* HfTi4NbN6 (P3m1), Mn_Ti defect (site 1 of 4), 1 in 16: PBEsol substitution energy E_sub 3.66 eV
* HfTiSe2Te2 (Cm), nanosheet, 1 layer: PBEsol (remark: doubtful) E_vac − E_F 5.12 eV